{"compound": "third TS of H₃PO₄-promoted hydrolytic Si–N bond scission in aqueous Si(NH₂)₂F-N(SiH₃)₂ (a molecular model of silicon nitride)", "system": "3 further explicit waters, etchant at 1 mol/L, associative path; at this point: H transfer", "method": "ωB97M-V/SMD//B3LYP-D4", "WBI of the Si–N bond to the leaving group": 0.75, "central Si atomic charge (IAO) [e]": 1.80, "leaving N atom charge (IAO) [e]": -1.33}
{"compound": "second transition state in the aqueous cleavage of the Si-N bond of Si(NH2)3-NH2 (a cluster model of silicon nitride) by water (helped by acetic acid)", "system": "3 further explicit waters, etchant at 1 mol/L, associative path; at this point: H transfer", "method": "ωB97M-V/SMD//B3LYP-D4", "WBI of the Si–N bond to the leaving group": 0.40, "central Si atomic charge (IAO) [e]": 1.71, "leaving N atom charge (IAO) [e]": -0.77}
{"compound": "second transition state in the aqueous cleavage of the Si-N bond of Si(NH2)3-NH2 (a cluster model of silicon nitride) by two HF", "system": "3 further explicit waters, etchant at 1 mol/L, its parts already together, associative path; at this point: 2 H transfers", "method": "ωB97M-V/SMD//B3LYP-D4", "WBI of the Si–N bond to the leaving group": 0.43, "central Si atomic charge (IAO) [e]": 1.76, "leaving N atom charge (IAO) [e]": -0.78}
{"compound": "intermediate in the aqueous cleavage of the Si-N bond of Si(NH2)2(OH)-NH2 (a cluster model of silicon nitride) by HF with H3O⁺", "system": "3 further explicit waters, etchant at 1 mol/L, its parts already together, associative path; at this point: adduct", "method": "ωB97M-V/SMD//B3LYP-D4", "WBI of the Si–N bond to the leaving group": 0.47, "central Si atomic charge (IAO) [e]": 1.85, "leaving N atom charge (IAO) [e]": -0.77, "WBI(Si–F, new bond)": 0.58}
{"compound": "fourth intermediate in the aqueous cleavage of the Si-N bond of Si(NH2)2F-NHSiH3 (a cluster model of silicon nitride) by acetic acid", "system": "3 further explicit waters, etchant at 1 mol/L, associative path; at this point: adduct", "method": "ωB97M-V/SMD//B3LYP-D4", "WBI of the Si–N bond to the leaving group": 0.63, "central Si atomic charge (IAO) [e]": 1.79, "leaving N atom charge (IAO) [e]": -1.17}
{"compound": "first intermediate in the aqueous cleavage of the Si-N bond of Si(NHSiH3)2(OH)-NHSiH3 (a cluster model of silicon nitride) by F⁻", "system": "3 further explicit waters, etchant at 1 mol/L, associative path; at this point: adduct", "method": "ωB97M-V/SMD//B3LYP-D4", "WBI of the Si–N bond to the leaving group": 0.73, "central Si atomic charge (IAO) [e]": 1.76, "leaving N atom charge (IAO) [e]": -1.18, "WBI(Si–F, new bond)": 0.39}
{"compound": "fourth intermediate in the aqueous cleavage of the Si-N bond of Si(NH2)F2-NH2 (a cluster model of silicon nitride) by acid hydrolysis with H3O⁺", "system": "3 further explicit waters, etchant at 1 mol/L, associative path; at this point: adduct", "method": "ωB97M-V/SMD//B3LYP-D4", "WBI of the Si–N bond to the leaving group": 0.51, "central Si atomic charge (IAO) [e]": 1.97, "leaving N atom charge (IAO) [e]": -0.78, "WBI(Si–O, new bond)": 0.79}
{"compound": "first transition state in the aqueous cleavage of the Si-N bond of Si(OH)2-NH in the ring Si(OH)2NH(SiH2NH)2 (a cluster model of silicon nitride) by HF2⁻", "system": "3 further explicit waters, etchant at 1 mol/L, associative path; at this point: Si-F forms", "method": "ωB97M-V/SMD//B3LYP-D4", "WBI of the Si–N bond to the leaving group": 0.56, "central Si atomic charge (IAO) [e]": 1.84, "leaving N atom charge (IAO) [e]": -0.99, "Wiberg index for the partially formed Si-F bond": 0.21}
{"compound": "Si(NH₂)₂(OH)-NH₂ (silicon nitride cluster model) + H₃PO₄ in water at the first intermediate of Si-N cleavage", "system": "3 further explicit waters, etchant at 1 mol/L, associative path; at this point: adduct", "method": "ωB97M-V/SMD//B3LYP-D4", "WBI of the Si–N bond to the leaving group": 0.79, "central Si atomic charge (IAO) [e]": 1.80, "leaving N atom charge (IAO) [e]": -1.02}
{"compound": "second intermediate in the aqueous cleavage of the Si-N bond of Si(OSiH3)(NH2)2-NHSiH3 (a cluster model of silicon oxynitride) by water (helped by H3PO4)", "system": "3 further explicit waters, etchant at 1 mol/L, associative path; at this point: adduct", "method": "ωB97M-V/SMD//B3LYP-D4", "WBI of the Si–N bond to the leaving group": 0.81, "central Si atomic charge (IAO) [e]": 1.80, "leaving N atom charge (IAO) [e]": -1.17}
{"compound": "fourth transition state in the aqueous cleavage of the Si-N bond of Si(NH2)2F-NHSiH3 (a cluster model of silicon nitride) by H3PO4", "system": "1 further explicit water, etchant at 1 mol/L, associative path; at this point: H transfer", "method": "ωB97M-V/SMD//B3LYP-D4", "WBI of the Si–N bond to the leaving group": 0.67, "central Si atomic charge (IAO) [e]": 1.81, "leaving N atom charge (IAO) [e]": -1.20}
{"compound": "first transition state in the aqueous cleavage of the Si-N bond of Si(NH2)2-NH in the ring Si(NH2)2NH(SiH2NH) (a cluster model of silicon nitride) by F⁻", "system": "3 further explicit waters, etchant at 1 mol/L, associative path; at this point: Si-F forms", "method": "ωB97M-V/SMD//B3LYP-D4", "WBI of the Si–N bond to the leaving group": 0.71, "central Si atomic charge (IAO) [e]": 1.72, "leaving N atom charge (IAO) [e]": -1.21, "Wiberg index for the partially formed Si-F bond": 0.12}
{"compound": "transition state 2 of the aqueous SiF₃-N(SiH₃)₂ + H₃PO₄ reaction (Si-N cleavage, silicon nitride cluster model)", "system": "3 further explicit waters, etchant at 1 mol/L, associative path; at this point: H transfer", "method": "ωB97M-V/SMD//B3LYP-D4", "WBI of the Si–N bond to the leaving group": 0.60, "central Si atomic charge (IAO) [e]": 1.98, "leaving N atom charge (IAO) [e]": -1.22}
{"compound": "second transition state of the Si-N bond-breaking wet-etch reaction of Si(NH₂)₃-NHSiH₃ (SiN_x cluster model) with aqueous HF₂⁻", "system": "3 further explicit waters, etchant at 1 mol/L, associative path; at this point: H transfer", "method": "ωB97M-V/SMD//B3LYP-D4", "WBI of the Si–N bond to the leaving group": 0.55, "central Si atomic charge (IAO) [e]": 1.76, "leaving N atom charge (IAO) [e]": -1.04}
{"compound": "the fifth intermediate in the aqueous cleavage of the Si-N bond of Si(NH2)2-NH in the ring Si(NH2)2NH(SiH2NH)2 (a cluster model of silicon nitride) by acid hydrolysis with H3O⁺", "system": "3 further explicit waters, etchant at 1 mol/L, associative path; at this point: adduct", "method": "ωB97M-V/SMD//B3LYP-D4", "WBI of the Si–N bond to the leaving group": 0.52, "central Si atomic charge (IAO) [e]": 1.72, "leaving N atom charge (IAO) [e]": -0.96, "WBI(Si–O, new bond)": 1.01}
{"compound": "third transition state in the aqueous cleavage of the Si-N bond of SiF3-N(SiH3)2 (a cluster model of silicon nitride) by HF with acetic acid", "system": "3 further explicit waters, etchant at 1 mol/L, its parts already together, associative path; at this point: Si-O forms", "method": "ωB97M-V/SMD//B3LYP-D4", "WBI of the Si–N bond to the leaving group": 0.46, "central Si atomic charge (IAO) [e]": 2.04, "leaving N atom charge (IAO) [e]": -1.11, "Wiberg index for the partially formed Si-O bond": 0.04}
{"compound": "the fifth transition state in the aqueous cleavage of the Si-N bond of Si(NH2)2(OH)-N(SiH3)2 (a cluster model of silicon nitride) by HF with H3O⁺", "system": "3 further explicit waters, etchant at 1 mol/L, its parts already together, associative path; at this point: 2 H transfers", "method": "ωB97M-V/SMD//B3LYP-D4", "WBI of the Si–N bond to the leaving group": 0.54, "central Si atomic charge (IAO) [e]": 1.78, "leaving N atom charge (IAO) [e]": -1.26}
{"compound": "second intermediate (IM2) in the aqueous-phase, H₃PO₄-promoted hydrolysis of the Si-N bond of silicon nitride modeled as the cluster Si(NHSiH₃)₂(OH)-NHSiH₃", "system": "3 further explicit waters, etchant at 1 mol/L, associative path; at this point: adduct", "method": "ωB97M-V/SMD//B3LYP-D4", "WBI of the Si–N bond to the leaving group": 0.55, "central Si atomic charge (IAO) [e]": 1.75, "leaving N atom charge (IAO) [e]": -0.96}
{"compound": "third intermediate in the aqueous cleavage of the Si-N bond of Si(NH2)2-NH in the ring Si(NH2)2NH(SiH2NH)3 (a cluster model of silicon nitride) by HF", "system": "3 further explicit waters, etchant at 1 mol/L, associative path; at this point: adduct", "method": "ωB97M-V/SMD//B3LYP-D4", "WBI of the Si–N bond to the leaving group": 0.36, "central Si atomic charge (IAO) [e]": 1.77, "leaving N atom charge (IAO) [e]": -0.96, "WBI(Si–F, new bond)": 0.48}
{"compound": "SiCN cluster model Si(NH₂)₃-N(CH₃)₂ at the first transition state of its H₃PO₄-facilitated Si–N hydrolysis in water", "system": "3 further explicit waters, etchant at 1 mol/L, associative path; at this point: Si-O forms and H transfer", "method": "ωB97M-V/SMD//B3LYP-D4", "WBI of the Si–N bond to the leaving group": 0.51, "central Si atomic charge (IAO) [e]": 1.71, "leaving N atom charge (IAO) [e]": -0.49, "Wiberg index for the partially formed Si-O bond": 0.18}
{"compound": "third intermediate in the aqueous cleavage of the Si-N bond of Si(OSiH3)2(NH2)-NHSiH3 (a cluster model of silicon oxynitride) by water (helped by H3PO4)", "system": "3 further explicit waters, etchant at 1 mol/L, associative path; at this point: adduct", "method": "ωB97M-V/SMD//B3LYP-D4", "WBI of the Si–N bond to the leaving group": 0.47, "central Si atomic charge (IAO) [e]": 1.78, "leaving N atom charge (IAO) [e]": -0.93}